Within HSE06, an interstitial phosphorus atom in alpha-Si₃N₄ (remark: a lower state may be missing; the host's gap may be too narrow; this method missed its lab check) is found to have an ε(0/1−) − E_v of 3.36 eV, an E_c − ε(0/1−) of 2.77 eV, an ε(1−/3−) − E_v of 4.85 eV and an E_c − ε(1−/3−) of 1.28 eV.

Within r²SCAN with HSE06 band edges + a hydrogenic model with r²SCAN's band mass, substitutional rhenium in diamond-cubic Ge (space group Fd-3m) (remark: an unsure finite-size correction; spin-orbit coupling matters here, and is left out; less sure for a partly filled d or f shell; this method missed its lab check) is found to have an ε(0/1−) − E_v of 0.01 eV and an E_c − ε(0/1−) of 0.75 eV.

Within r²SCAN with HSE06 band edges, substitutional sulfur on the oxygen site in alpha-Al₂O₃ (space group R-3c) (remark: the host's gap may be too narrow) is found to have an ε(2+/1+) − E_v of 1.66 eV, an E_c − ε(2+/1+) of 6.45 eV, an ε(1+/0) − E_v of 1.99 eV and an E_c − ε(1+/0) of 6.12 eV.

An interstitial phosphorus atom in α-BeO was studied in HSE06 (remark: a lower state may be missing; the guest may have taken a host atom's site; the host's gap may be too narrow; this method missed its lab check), where its ε(3+/1+) − E_v equals 3.70 eV, its E_c − ε(3+/1+) equals 5.87 eV, its ε(1−/3−) − E_v equals 6.83 eV and its E_c − ε(1−/3−) equals 2.73 eV.

Within r²SCAN+rVV10, substitutional Se on the Sn site in freestanding 1T-SnSe₂ monolayer (remark: the carrier is lower when delocalised; one charge is never the lowest in HSE06 (negative U); such values missed their lab check) is found to have an ε(1+/0) − E_v of -0.79 eV, an E_c − ε(1+/0) of 1.89 eV and a vacuum-aligned ε(+1/0) of -7.13 eV.

S atom adsorbed on the surface of a freestanding 1T-HfS₂ monolayer was studied in rev-vdW-DF2 (remark: one charge is never the lowest in HSE06 (negative U); such values missed their lab check), where its ε(2+/1+) − E_v equals -0.28 eV, its E_c − ε(2+/1+) equals 1.50 eV, its vacuum-aligned ε(+2/+1) equals -6.80 eV, its ε(1+/0) − E_v equals -0.40 eV, its E_c − ε(1+/0) equals 1.63 eV and its vacuum-aligned ε(+1/0) equals -6.92 eV.

Mg on Si's site in alpha-quartz SiO2 (space group P3221) (in its lowest form at each charge) was studied in HSE06 (remark: not checked against measurements), where its ε(1−/2−) − E_v equals 3.00 eV, its pressure coefficient of the (-1/-2) charge transition level with respect to the valence band edge equals -5 meV/GPa and its pressure coefficient of E_C − ε(-1/-2) equals 110 meV/GPa.

Within rev-vdW-DF2, W-site Zn in free-standing 2H-WSe₂ single layer (remark: such values missed their lab check) is found to have an ε(1+/0) − E_v of 0.00 eV, an E_c − ε(1+/0) of 1.60 eV, a vacuum-aligned ε(+1/0) of -5.31 eV, an ε(0/1−) − E_v of 0.81 eV, an E_c − ε(0/1−) of 0.79 eV and a vacuum-aligned ε(0/-1) of -4.50 eV.

Within r²SCAN with HSE06 band edges, Na on Si's site in 3C-SiC (space group F-43m) (remark: a charge may not be stable) is found to have an ε(1−/2−) − E_v of 2.19 eV and an E_c − ε(1−/2−) of 0.03 eV.

W on Li's site in ferroelectric LiNbO3 (space group R3c) was studied in r²SCAN with HSE06 band edges (remark: spin-orbit coupling matters here, and is left out; less sure for a partly filled d or f shell; an unsure finite-size correction; the host's gap is unsure), where its ε(5+/4+) − E_v equals 3.35 eV and its E_c − ε(5+/4+) equals 1.68 eV.

Interstitial C in monoclinic HfO2 (space group P21/c) was studied in G0W0@r²SCAN + r²SCAN relaxation energies (remark: a lower state may be missing; a charge may not be stable; the host's gap may be too narrow; not converged with the cell's size; not checked against measurements), where its ε(2+/1+) − E_v equals 3.66 eV and its ε(1+/0) − E_v equals 3.73 eV.

substitutional O on the S site in a freestanding puckered SnS monolayer was studied in r²SCAN+rVV10 (remark: one charge is never the lowest in HSE06 (negative U); such values missed their lab check), where its ε(0/1−) − E_v equals 2.04 eV, its E_c − ε(0/1−) equals -0.17 eV and its vacuum-aligned ε(0/-1) equals -2.91 eV.

Cu on In's site in free-standing monolayer InSe was studied in r²SCAN+rVV10 (remark: such values missed their lab check), where its ε(0/1−) − E_v equals 1.34 eV, its E_c − ε(0/1−) equals 0.73 eV, its vacuum-aligned ε(0/-1) equals -4.93 eV, its ε(1−/2−) − E_v equals 2.30 eV, its E_c − ε(1−/2−) equals -0.23 eV and its vacuum-aligned ε(-1/-2) equals -3.97 eV.

Within r²SCAN with HSE06 band edges, substitutional arsenic on the yttrium site in rhombohedral YOF (remark: the host's gap may be too narrow) is found to have an ε(2+/0) − E_v of 2.47 eV, an E_c − ε(2+/0) of 4.17 eV, an ε(0/2−) − E_v of 4.83 eV and an E_c − ε(0/2−) of 1.81 eV.

Within DD-RSH-CAM, substitutional bismuth on the tungsten site in tungstenite (WS₂) (space group P6₃/mmc) (remark: not converged with the cell's size; spin-orbit coupling matters here, and is left out; a lower state may be missing; this method missed its lab check) is found to have an ε(0/1−) − E_v of 0.33 eV and an E_c − ε(0/1−) of 1.28 eV.

the N_O defect in a-In-Ga-Zn-O with a cation ratio of In:Ga:Zn = 2:3:1 (on a host O site, original nearest neighbours Ga (1.86 Å), Ga (2.06 Å), In (2.20 Å) and In (2.23 Å)) was studied in HSE06 (remark: a learned potential made the glass; not checked against measurements, and a related check on crystals missed; one site in one model), where its ε(1+/1−) − E_v equals 1.63 eV.